r2SCAN meta-GGA predicts that diffusion of interstitial S in RuO2 (ruthenium(IV) oxide) [P4_2/mnm, no. 136] (top of the 3D migration barrier, 3-fold O-coordinated S, host Ru off-lattice) (remark: run without spin, though r2SCAN would give the crystal moments) has a shortest S-O interatomic distance of 1.55 angstrom, a S–vacancy distance (vacancy on the nearest ideal Ru site) of 0.86 angstrom and a S hop length of 1.01 angstrom.